- amorphous solid Ru35Ti65, melt-quenched: DFT-PBEsol (remark: one sample is partly crystalline; a learned potential made the glass) mass per unit volume 7.15 g/cm3
- solid Mg2(C8H17N2)4 (C8H17N2 has SMILES CC[N-]C(C)=NC(C)(C)C), molecular crystal, space group P21/c, 4 formula units per primitive cell, an ordered model of a disordered crystal: rev-vdW-DF2 crystal density 1.108 g/cm3, unique-axis length 16.475 angstrom
- solid Co(C12H28NSi2)2 (C12H28NSi2 has SMILES CC(C)(C)C(=C[Si](C)(C)C)[N-][Si](C)(C)C), molecular crystal, space group C2/c, 2 formula units per primitive cell: rev-vdW-DF2 crystal density 1.154 g/cm3, unique-axis length 11.558 angstrom
- Ru (P63/mmc), randomly placed Ga atoms on Ru sites, 3.1 per 100 lattice sites: DFT-PBEsol theoretical density 12.5 g/cm3, volume change relative to the perfect crystal with the same number of lattice sites (uncertainty at least 0.5 percentage points) 0.2 %
- Pca2₁ ZrO2 with Sc on 6.25% and W on 3.12% of the cation sites, stress-free, one quasi-random Zr29Sc2WO64 cell: r2SCAN+rVV10 calculated density 6.067 g/cm3, effective polar phonon frequency ω_eff 303 cm^-1
- PtAl2 (Fm-3m), antisite disorder, long-range order parameter 0.00, where 1 is ordered and 0 random: DFT-PBEsol (remark: the lattice partly rebuilt itself on relaxing; a cell changed shape, which a film might not allow) theoretical density 8.51 g/cm3, volume change relative to the perfect crystal with the same number of lattice sites (uncertainty at least 0.5 percentage points) -5.1 %
- amorphous solid Ru36Al24C40, melt-quenched: DFT-PBEsol (remark: some light atoms bonded to each other; not fully relaxed; a learned potential made the glass) mass per unit volume 6.68 g/cm3
- W (Im-3m), randomly placed Zn atoms on W sites, 3.0 per 100 lattice sites: DFT-PBEsol theoretical density 19.3 g/cm3, volume change relative to the perfect crystal with the same number of lattice sites (uncertainty at least 0.5 percentage points) -0.4 %
- NiSi (Pnma), randomly placed Zn atoms on Si sites, 6.2 per 100 lattice sites, or 12% of the Si sites: DFT-PBEsol (remark: a cell changed shape, which a film might not allow) theoretical density 6.39 g/cm3, volume change relative to the perfect crystal with the same number of lattice sites (uncertainty at least 0.5 percentage points) 0.4 %
- amorphous Ni55W45: DFT-r2SCAN (remark: not checked against measurements; a learned potential made the glass) density 14.75 g/cm³, rough bulk modulus 280 GPa
- Zr4Al3 (P6/mmm), Al lattice sites left vacant at random, 6.2 per 100 lattice sites, or 14% of the Al sites: DFT-PBEsol theoretical density 5.43 g/cm3, volume change relative to the perfect crystal with the same number of lattice sites (uncertainty at least 0.5 percentage points) -1.4 %
- Al (Fm-3m), randomly distributed Hf_Al substitutional defects, 2.9 per 100 lattice sites: DFT-PBEsol theoretical density 3.18 g/cm3, volume change relative to the perfect crystal with the same number of lattice sites (uncertainty at least 0.5 percentage points) 0.9 %
- NiAl (Pm-3m), randomly distributed Pt_Ni substitutional defects, 6.1 per 100 lattice sites, or 12% of the Ni sites: DFT-PBEsol theoretical density 7.05 g/cm3, volume change relative to the perfect crystal with the same number of lattice sites (uncertainty at least 0.5 percentage points) 3.4 %
- solid Mn(tmeda)(C4H14NSi2)2 (C4H14NSi2 has SMILES C[SiH](C)[N-][SiH](C)C), molecular crystal, space group P21/c, 4 formula units per primitive cell: rev-vdW-DF2 crystal density 1.168 g/cm3, unique-axis length 15.324 angstrom
- solid Lu(C9H19N2)(C5Me5)2 (C9H19N2 has SMILES CCC(=NC(C)C)[N-]C(C)C), molecular crystal, space group P21/c, 4 formula units per primitive cell, hypothetical packing copied from the Y analogue: rev-vdW-DF2 crystal density 1.462 g/cm3, unique-axis length 25.652 angstrom
- solid Al2(C8H18As)2(Et)4 (C8H18As has SMILES CC(C)(C)[As-]C(C)(C)C), molecular crystal, space group P2/c, 2 formula units per primitive cell, hypothetical packing copied from the In analogue: rev-vdW-DF2 crystal density 1.250 g/cm3, unique-axis length 11.557 angstrom
- solid Pb(C12H28NP2Te2)2 (C12H28NP2Te2 has SMILES CC(C)P(=[Te])(N=P([Te-])(C(C)C)C(C)C)C(C)C), molecular crystal, space group C2/c, 4 formula units per primitive cell: rev-vdW-DF2 crystal density 2.139 g/cm3, unique-axis length 9.719 angstrom
- amorphous solid Ru30Si45O25, melt-quenched: DFT-PBEsol (remark: its elements have begun to separate, so it may depend on the cell's size; a learned potential made the glass) mass per unit volume 5.71 g/cm3
- solid Sc(C13H28N3)3 (C13H28N3 has SMILES CC(C)N=C([N-]C(C)C)N(C(C)C)C(C)C), molecular crystal, space group P21/c, 4 formula units per primitive cell, hypothetical packing copied from the Ce analogue: rev-vdW-DF2 crystal density 1.087 g/cm3, unique-axis length 19.730 angstrom
- Al3Y (P63/mmc), Y lattice sites left vacant at random, 6.2 per 100 lattice sites, or 25% of the Y sites: DFT-PBEsol (remark: a cell changed shape, which a film might not allow) theoretical density 3.36 g/cm3, volume change relative to the perfect crystal with the same number of lattice sites (uncertainty at least 0.5 percentage points) -5.0 %
- Cu (Fm-3m), randomly distributed Hf_Cu substitutional defects, 2.9 per 100 lattice sites: DFT-PBEsol theoretical density 9.58 g/cm3, volume change relative to the perfect crystal with the same number of lattice sites (uncertainty at least 0.5 percentage points) 2.9 %
- TaC (Fm-3m), randomly distributed F_C substitutional defects, 12.0 per 100 lattice sites, or 24% of the C sites: DFT-PBEsol (remark: the lattice partly rebuilt itself on relaxing) theoretical density 13.9 g/cm3, volume change relative to the perfect crystal with the same number of lattice sites (uncertainty at least 0.5 percentage points) 5.7 %
- amorphous Ga2O3: r2SCAN+rVV10 (remark: a learned potential made the glass) ρ_m 5.33 g/cm3
- monoclinic P21/c HfO2 co-doped with Al (6.25%) and W (3.12%) on the cation sublattice, stress-free, one quasi-random Hf29Al2WO64 cell: r2SCAN+rVV10 calculated density 9.852 g/cm3, effective polar phonon frequency ω_eff 342 cm^-1